Task: estimate the r2SCAN+rVV10 result for single Sr atom on freestanding 1T-HfSe₂ monolayer with one Se vacancy in the top Se layer (at the first-order saddle point of the penetration path) (remark: the spin state depends on the k-mesh).
Answer: Hirshfeld moment of Sr 0.00 μB and net spin moment 0.0 μB